NbW2ReSe8 (Pmm2); HSEsol; calculated lowest direct bandgap 1.449 eV
N8PbSi5 (F-43m), lattice parameters set to GeSi5N8 values; DFT (PBEsol); calculated lowest direct bandgap 2.990 eV
GaIn2Sb3 (Imm2), ε_[100] = +1.2%, uniaxial; hybrid DFT (HSE06); calculated lowest direct bandgap 0.398 eV
Al2BiO6Y (I-42m); DFT (PBE); calculated lowest direct bandgap 2.696 eV
Br6CaCs2Sn (P4/mmm), pressurized to 2 GPa; HSE06@PBE; calculated lowest direct bandgap 1.411 eV
BiScSe2Te, sheet; revTPSS; calculated lowest direct bandgap 1.215 eV
ordered In0.75Ga0.25Se (P3m1); PBEsol+D3; calculated lowest direct bandgap 0.185 eV
ordered W0.25Mo0.75S2 (Pmm2), +1% biaxial strain parallel to (010); GFN1-xTB (tight binding) (remark: doubtful: it relaxed to a cell whose proportions differ from the given one's by over 8%); calculated lowest direct bandgap 1.137 eV